{"compound": "monoclinic SrCu2(SeO3)2Cl2", "space_group": "P2_1", "system": "(101) surface plane, Cl termination above CuCl, SeO and SrO", "method": "r2SCAN", "local magnetic moment of the topmost Cu atoms [Bohr magnetons]": 0.61}